Computed values

When Ba2CrNbS6 (Fm-3m) is calculated with GGA-PBEsol (remark: not the ground state), the stiffness matrix element C44 is 38.22 GPa, the ω_max(Γ) of the simulation cell is 442.6 cm-1, the highest spin magnetic moment among all atomic sites is 2.378 μ_B, the Poisson's ratio from the Hill-averaged bulk and shear moduli is 0.293, the longitudinal wave velocity of the polycrystalline aggregate is 5.253 km s⁻¹ and the shear sound speed (polycrystalline) is 2.842 km s⁻¹.

When Hg₄ZnS₄Se (R3m, no. 160) is calculated with Stillinger-Weber (force field), the stiffness matrix element C44 is 23.23 GPa, the Poisson's ratio from the Hill-averaged bulk and shear moduli is 0.335, the longitudinal wave velocity of the polycrystalline aggregate is 3.800 km s⁻¹, the shear sound speed (polycrystalline) is 1.894 km s⁻¹ and the elastic Debye temperature θD is 217.3 K.